| Crystal | Case | Theory | Remark | Result |
|---|---|---|---|---|
| Ru(0001) (clean surface) | reaction Ru(EtCp)2 → C14H17Ru* + H* (by C-H scission; Ru(EtCp)2 = bis(ethylcyclopentadienyl)ruthenium) at a full inhibitor layer of p-toluidine (bound by toluidine → C7H8N* + ½ H2; 1.9 per nm²), less one molecule per cell,, cell footprint 1.57 nm² | optB88-vdW//r2SCAN+rVV10 | not checked against measurements; a higher saddle may lie on the way | TS energy relative to separated reactants -0.78 eV; ΔE‡ (from the adsorbed state) 1.15 eV; inhibitor-induced shift in transition-state energy (inhibited minus uninhibited surface, each at its best site) 0.90 eV |
| amorphous Si₃N₄ with 4.3×10¹⁴ cm⁻² NH₂ and 4.3×10¹⁴ cm⁻² NH | reaction N-H* + HfCl4 → N-HfCl3* + HCl at a full inhibitor layer of pinacolborane (bound by HBpin + H* → BC6H12O2* + H2; 1.7 per nm²), less one molecule per cell,, 1.16 nm² supercell, gas pressure 10 Pa | transition-state theory on optB88-vdW//r2SCAN+rVV10 | not checked against measurements; its edge-sharing tetrahedra may be unusually reactive; one patch of a glass that a learned potential made; the slab has a lower form; with estimated vibrations | log10 of the net turnover frequency in s⁻¹ at 150 °C, neglecting competing reactions 1.8; log10 of the net turnover frequency in s⁻¹ at 250 °C, neglecting competing reactions 4.0; log10 of the net turnover frequency in s⁻¹ at 350 °C, neglecting competing reactions 4.1 |
| amorphous HfO2 with 6.7 OH per nm² | reaction C7H5O2* + H* → PhCOOH at a full inhibitor layer of benzoic acid (bound by PhCOOH + OH* → C7H5O2* + H2O; 5.0 per nm²), 1.19 nm² cell | transition-state theory on optB88-vdW//r2SCAN+rVV10 | r2SCAN+rVV10 missed its lab check on layers' densities and losses; one patch of a glass that a learned potential made; the loss may only thin the layer | log10 of the net turnover frequency in s⁻¹ at 150 °C, neglecting competing reactions -0.9; log10 of the net turnover frequency in s⁻¹ at 250 °C, neglecting competing reactions 3.0; log10 of the net turnover frequency in s⁻¹ at 350 °C, neglecting competing reactions 5.7; log10 of the net turnover frequency in s⁻¹ at 450 °C, neglecting competing reactions 7.5 |
| Cu(111) (clean surface) | bis(ethylcyclopentadienyl)ruthenium adsorbed on a full inhibitor layer of 1-hexene (bound by BuCHCH2 → C6H11* + ½ H2; 2.7 per nm²), cell footprint 1.48 nm² | transition-state theory on r2SCAN+rVV10 | not checked against measurements; with estimated vibrations | activation energy of non-dissociative desorption at 250 °C (Arrhenius) 0.79 eV; log10 of the prefactor of molecular desorption in s⁻¹ at 250 °C 18.2; log10 of the rate constant for non-dissociative desorption in s⁻¹ at 150 °C 8.8; log10 of the rate constant for non-dissociative desorption in s⁻¹ at 250 °C 10.7; log10 of the rate constant for non-dissociative desorption in s⁻¹ at 350 °C 11.9 |